First-principles data

## SrSi (No. 166)
r2SCAN meta-GGA results
density: 3.139 g cm⁻³
mean nearest-neighbour distance: 2.782 Å
unit-cell edge length a: 4.086 Å
c: 25.41 Å
Si-site bond length averaged over the 3 nearest neighbours: 2.427 Å
measured: SrSi (CrB type (CaSi isotype), Cmcm): density = 3.47 g/cm³ (single crystal, X-ray density)

## ScTaIr2 (No. 65)
r2SCAN meta-GGA results
density: 15.58 g cm⁻³
mean nearest-neighbour distance: 2.786 Å
unit-cell edge length a: 6.107 Å
unit-cell parameter b: 7.195 Å
c: 2.962 Å
Ta-site bond length averaged over the 14 nearest neighbours: 2.965 Å

## HfRhCuSn (No. 216)
DFT (PBEsol) results
density: 11.86 g cm⁻³
mean nearest-neighbour distance: 2.763 Å
unit-cell edge length a: 6.380 Å
Cu-site bond length averaged over the 8 nearest neighbours: 2.763 Å

## TaNb3P3N (No. 8)
r2SCAN meta-GGA results
density: 8.041 g cm⁻³
mean nearest-neighbour distance: 2.413 Å
unit-cell edge length a: 11.73 Å
unit-cell parameter b: 3.161 Å
c: 6.570 Å
interaxial angle β in the conventional cell: 106.1 °

## CaScCuTe3 (No. 63)
r2SCAN meta-GGA results
density: 5.486 g cm⁻³
mean nearest-neighbour distance: 2.765 Å
unit-cell edge length a: 4.175 Å
unit-cell parameter b: 14.06 Å
c: 10.96 Å
Ca-site bond length averaged over the 10 nearest neighbours: 3.440 Å

## Ag2CdGeSe2Te2 (No. 42)
DFT (PBEsol) results
density: 5.955 g cm⁻³
mean nearest-neighbour distance: 2.546 Å
unit-cell edge length a: 8.520 Å
unit-cell parameter b: 8.752 Å
c: 12.18 Å
Ge-site bond length averaged over the 4 nearest neighbours: 2.513 Å

## Ta3Pt4Cu (No. 47)
r2SCAN meta-GGA results
density: 18.49 g cm⁻³
mean nearest-neighbour distance: 2.776 Å
unit-cell edge length a: 3.943 Å
unit-cell parameter b: 4.019 Å
c: 7.860 Å
average distance from the Pt site to its first coordination shell: 2.937 Å

## AgSbS (C2/m)
r2SCAN meta-GGA results
density: 5.869 g cm⁻³
mean nearest-neighbour distance: 2.492 Å
unit-cell edge length a: 7.786 Å
unit-cell parameter b: 4.404 Å
c: 8.642 Å
interaxial angle β in the conventional cell: 91.92 °

## SrH2PbO2Cl2 (No. 8)
HSE06 hybrid DFT results
density: 4.541 g cm⁻³
mean nearest-neighbour distance: 1.766 Å
unit-cell edge length a: 11.03 Å
unit-cell parameter b: 3.992 Å
c: 7.369 Å
interaxial angle β in the conventional cell: 115.7 °

## Cu3TaSe3Te (No. 160)
r2SCAN meta-GGA results
density: 6.455 g cm⁻³
mean nearest-neighbour distance: 2.461 Å
unit-cell edge length a: 8.194 Å
c: 9.771 Å
Ta-site bond length averaged over the 10 nearest neighbours: 2.720 Å

## CaVSb2 (No. 160)
r2SCAN meta-GGA results
density: 5.294 g cm⁻³
mean nearest-neighbour distance: 2.871 Å
unit-cell edge length a: 4.270 Å
c: 19.94 Å
V-site bond length averaged over the 6 nearest neighbours: 2.789 Å

## V4SnN2Se (No. 187)
r2SCAN meta-GGA results
remark: doubtful
density: 6.754 g cm⁻³
mean nearest-neighbour distance: 2.240 Å
unit-cell edge length a: 3.197 Å
c: 11.93 Å
N-site bond length averaged over the 6 nearest neighbours: 2.067 Å

## In2Ga2AlSb5 (I-4m2)
r2SCAN meta-GGA results
density: 5.313 g cm⁻³
mean nearest-neighbour distance: 2.707 Å
unit-cell edge length a: 4.460 Å
c: 31.58 Å
Sb-site bond length averaged over the 4 nearest neighbours: 2.734 Å

## La4SeO3 (No. 221)
DFT (PBEsol) results
density: 7.147 g cm⁻³
mean nearest-neighbour distance: 2.706 Å
unit-cell edge length a: 5.413 Å
mean bond length at the Se site for 6-fold coordination: 2.706 Å
mean bond length at the O site for 6-fold coordination: 2.706 Å

## Mg4Cu2SnGe (No. 187)
r2SCAN meta-GGA results
density: 4.636 g cm⁻³
mean nearest-neighbour distance: 2.714 Å
unit-cell edge length a: 4.420 Å
c: 8.800 Å
average distance from the Cu site to its first coordination shell: 2.760 Å

## TiCuZnAl (No. 47)
r2SCAN meta-GGA results
density: 5.945 g cm⁻³
mean nearest-neighbour distance: 2.705 Å
unit-cell edge length a: 3.776 Å
unit-cell parameter b: 3.875 Å
c: 3.890 Å
Cu-site bond length averaged over the 12 nearest neighbours: 2.720 Å